Formula; Space group; Case; Theory; WF [eV]
CaLa2Pd; Pnma, No. 62; (1 1 0) face, 9.0 Å film; DFT-PBEsol; 2.8